Calculations on vacancies created by randomly removing Ti atoms in TiSi2 (titanium disilicide) (space group Cmcm, orthorhombic) (12.1 per 100 lattice sites, or 36% of the Ti sites, atoms at rest, averaged over directions) with r²SCAN + Kubo-Greenwood on PBEsol geometries (remark: not checked against measurements; a cell changed shape, which a film might not allow) yield a residual (zero-temperature) resistivity of 155 μΩ·cm and a ratio of residual resistivity ρ0 to defect content of 13 μΩ cm per % of sites. Calculations on randomly placed Al atoms on Ta sites in Al3Ta (space group I4/mmm) (D022 structure, 6.2 per 100 lattice sites, or 25% of the Ta sites, atoms at rest, averaged over directions) with r²SCAN + Kubo-Greenwood on PBEsol geometries (remark: not checked against measurements; unreliable and perhaps mostly an artifact, as the method gives even the perfect crystal a sizable resistivity; the host has few or slow carriers, so it may be off severalfold; spin-orbit coupling, which is left out, would probably raise it) yield a residual (zero-temperature) resistivity of 186 μΩ·cm and a ratio of residual resistivity ρ0 to defect content of 30 μΩ cm per % of sites.